[r²SCAN] beta-CuCNS [P63mc, hexagonal], substitutional mercury impurity at the copper site, 1/8 substitution: a-axis lattice constant = 3.905 Å, unit cell dimension c = 11.02 Å, mean shortest interatomic distance from the doping site = 2.429 Å, relative change in mean atomic volume = 7.252 %
[r²SCAN] IrIn6 [P4/mmm], Mg substituting for In (site 1 of 3), 1 in 24: a-axis lattice constant = 4.603 Å, unit cell dimension c = 7.849 Å, mean dopant-site bond length (CN = 12) = 3.254 Å, relative change in mean atomic volume = -1.409 %
[r²SCAN] WMoS3Se, atomically thin sheet: a-axis lattice constant = 3.219 Å, lattice constant b = 5.567 Å, mean nearest-neighbour (NN) spacing = 2.423 Å, thickness d from the bottommost to the topmost atom = 3.263 Å, average bond length from S to its 3 closest atoms = 2.409 Å
[r²SCAN] YSc4 [I4/mmm]: a-axis lattice constant = 3.377 Å, unit cell dimension c = 23.32 Å, ρ_calc = 3.355 g cm⁻³, mean nearest-neighbour (NN) spacing = 3.284 Å, minimum interatomic distance = 3.261 Å
[r²SCAN] Cu2CoSiO5 [C2/m, monoclinic], substitutional indium impurity at the cobalt site, 1/4 substitution: a-axis lattice constant = 9.461 Å, lattice constant b = 6.319 Å, unit cell dimension c = 7.982 Å, mean dopant-site bond length (CN = 6) = 2.174 Å, relative change in mean atomic volume = 2.515 %
[GGA-PBEsol] Y3Si2 [P4/mbm, tetragonal]: a-axis lattice constant = 7.429 Å, unit cell dimension c = 4.161 Å
[r2SCAN+rVV10] TaPtS2Se2 [P3m1]: a-axis lattice constant = 3.526 Å, unit cell dimension c = 11.67 Å
[r²SCAN] Pb5STe4 [C2/m, monoclinic], substitutional bismuth impurity at the lead site (next to 6 Te), 1/15 substitution (remark: doubtful: the k-mesh, or the interpolation on it, may be too coarse): a-axis lattice constant = 14.86 Å, lattice constant b = 4.558 Å, unit cell dimension c = 11.18 Å
[r²SCAN] InGaPSb [Cm, monoclinic], substitutional aluminum impurity at the indium site (next to 1 P and 3 Sb), 1/9 substitution: a-axis lattice constant = 14.01 Å, lattice constant b = 4.236 Å, unit cell dimension c = 12.02 Å, mean dopant-site bond length (CN = 4) = 2.568 Å, relative change in mean atomic volume = -1.106 %
[r²SCAN] β-MoGe2, substitutional cadmium impurity at the germanium site, doped with 5.56% cadmium: a-axis lattice constant = 3.324 Å, unit cell dimension c = 8.297 Å, mean dopant-site bond length (CN = 10) = 2.786 Å, relative change in mean atomic volume = 1.554 %
[r2SCAN+rVV10] ε-MoO3, substitutional yttrium impurity at the molybdenum site, 1/8 substitution: a-axis lattice constant = 3.960 Å, lattice constant b = 3.689 Å, unit cell dimension c = 7.215 Å, mean dopant-site bond length (CN = 4) = 2.228 Å, relative change in mean atomic volume = 1.468 %
[r²SCAN] La3ScO [R-3m], N substituting for O, 1 in 7: a-axis lattice constant = 7.263 Å, unit cell dimension c = 8.896 Å, mean dopant-site bond length (CN = 6) = 2.542 Å, relative change in mean atomic volume = 0.422 %
[r²SCAN] Ca3Mg2Cu2As4 [P-3m1, trigonal]: a-axis lattice constant = 4.235 Å, unit cell dimension c = 15.07 Å
[r²SCAN] Zr6PtPd [Pm-3], Na substituting for Zr, 1 in 24: a-axis lattice constant = 5.457 Å, mean dopant-site bond length (CN = 14) = 3.186 Å, relative change in mean atomic volume = -0.058 %
[r2SCAN+D3(BJ)] LiH3O2 [C2/m], N substituting for O (3-fold site), 1 in 16: a-axis lattice constant = 7.303 Å, lattice constant b = 8.217 Å, unit cell dimension c = 3.163 Å, mean shortest interatomic distance from the doping site = 1.019 Å, relative change in mean atomic volume = 1.696 %
[r²SCAN] PdAu3Cu3Sn5 [Cm, monoclinic]: a-axis lattice constant = 12.77 Å, lattice constant b = 4.230 Å, unit cell dimension c = 8.919 Å